Calculated properties

Formula & Case & Functional & Remark & Result \\
\hline
aqueous equilibrium [WO4]²⁻ + Cl⁻ + H2O + H⁺ ⇌ [WO2Cl(OH)3]²⁻ & - & ωB97M-V/SMD//B3LYP-D4 with no outer waters and a literature proton hydration energy & not checked against measurements, and ωB97M-V/SMD's mean absolute error on binding constants is 8.1 log units & log_10 K (25 °C) 3.4; standard-state reaction Gibbs free energy (25 °C) -19.3 kJ mol⁻¹ \\
reaction [Ge(OH)$_{4}$] + C$_{2}$H$_{4}$O$_{3}$ ⇌ [Ge(C$_{2}$H$_{2}$O$_{3}$)(OH)$_{2}$(H$_{2}$O)] + H$_{2}$O in aqueous solution & ligand, in any protonation state: glycolate & ωB97M-V/SMD//B3LYP-D4 with 12 explicit outer waters & not checked against measurements, and ωB97M-V/SMD's mean absolute error on binding constants is 1.8 log units & log_10 K (25 °C) 4.1; standard-state reaction Gibbs free energy (25 °C) -23.4 kJ mol⁻¹ \\
formation of [TaCl$_{2}$(OH)$_{3}$(H$_{2}$O)] and H$_{2}$O from [TaCl(OH)$_{4}$(H$_{2}$O)], Cl⁻ and H⁺ in aqueous solution & - & LC-ωPBE-D3(BJ)/SMD//B3LYP-D4 with no outer waters and a literature proton hydration energy & not checked against measurements, and ωB97M-V/SMD's mean absolute error on binding constants is 8.1 log units & log_10 K (25 °C) 5.8 \\
aqueous equilibrium [MoO3(C2H3O2)]⁻ + C2H4O2 ⇌ [MoO3(C2H3O2)(C2H4O2)]⁻ & ligand, in any protonation state: acetate & r2SCAN-D4/SMD//B3LYP-D4 with no outer waters & not checked against measurements, and ωB97M-V/SMD's mean absolute error on binding constants is 8.1 log units & log_10 K (25 °C) 0.7 \\
aqueous equilibrium [SiO(OH)3]⁻ + C6H5NO2 ⇌ [Si(C6H4NO2)(OH)4]⁻ & ligand, in any protonation state: picolinate & ωB97M-V/C-PCM//B3LYP-D4 with no outer waters & not checked against measurements, and ωB97M-V/SMD's mean absolute error on binding constants is 8.1 log units & log_10 K (25 °C) 1.7 \\
[Hf(OH)$_{2}$(H$_{2}$O)$_{6}$]²⁺ + NH$_{2}$OH = [Hf(NH$_{2}$O)(OH)(H$_{2}$O)$_{5}$]²⁺ + 2 H$_{2}$O (aqueous) & ligand, in any protonation state: hydroxylamine & PBE0-D3(BJ)/SMD//B3LYP-D4 with 12 explicit outer waters & not checked against measurements, and ωB97M-V/SMD's mean absolute error on binding constants is 1.8 log units & log_10 K (25 °C) 6.8 \\
the aqueous equilibrium [Zr(OH)2(H2O)6]²⁺ + NH2OH ⇌ [Zr(NH2O)(OH)(H2O)5]²⁺ + 2 H2O & ligand, in any protonation state: hydroxylamine & DLPNO-CCSD(T)/CBS//B3LYP-D4 plus ωB97M-V/SMD solvation with no outer waters & not checked against measurements, and ωB97M-V/SMD's mean absolute error on binding constants is 8.1 log units & log_10 K (25 °C) 8.8 \\
the aqueous equilibrium [SiO(OH)3]⁻ + C2H6O2 ⇌ [SiO(C2H5O2)(OH)2]⁻ + H2O & ligand, in any protonation state: ethylene glycol & DLPNO-CCSD(T)/CBS//B3LYP-D4 plus ωB97M-V/SMD solvation with no outer waters & not checked against measurements, and ωB97M-V/SMD's mean absolute error on binding constants is 8.1 log units & log_10 K (25 °C) 0.1 \\
reaction [RuOF$_{3}$(OH)(H$_{2}$O)] + HF ⇌ [RuOF$_{4}$(H$_{2}$O)] + H$_{2}$O in aqueous solution & - & r2SCAN-D4/SMD//B3LYP-D4 with 12 explicit outer waters & not checked against measurements, and ωB97M-V/SMD's mean absolute error on binding constants is 1.8 log units; a closed shell was kept, though an open one is lower; spin-contaminated & log_10 K (25 °C) -5.9 \\
substitution step from [Sb(HO$_{2}$)$_{2}$(OH)$_{4}$]⁻ to [Sb(HO$_{2}$)$_{3}$(OH)$_{3}$]⁻ in water (H$_{2}$O$_{2}$ consumed, H$_{2}$O released) & ligand, in any protonation state: peroxide & r2SCAN-D4/SMD//B3LYP-D4 with no outer waters & not checked against measurements, and ωB97M-V/SMD's mean absolute error on binding constants is 8.1 log units & log_10 K (25 °C) -1.0 \\
the aqueous equilibrium [Ti(OH)4(H2O)2] + C6H6O2 ⇌ [Ti(C6H4O2)(OH)2(H2O)2] + 2 H2O & ligand, in any protonation state: catecholate & ωB97M-V/SMD//B3LYP-D4 with no outer waters & not checked against measurements, and ωB97M-V/SMD's mean absolute error on binding constants is 8.1 log units & log_10 K (25 °C) 6.4; standard-state reaction Gibbs free energy (25 °C) -36.4 kJ mol⁻¹ \\
[NbO(OH)₃(H₂O)₂](aq) + H₃PO₄(aq) = [NbO(H₂PO₄)(OH)₂(H₂O)₂](aq) + H₂O & ligand, in any protonation state: phosphate & LC-ωPBE-D3(BJ)/SMD//B3LYP-D4 with no outer waters & not checked against measurements, and ωB97M-V/SMD's mean absolute error on binding constants is 8.1 log units & log_10 K (25 °C) 7.3 \\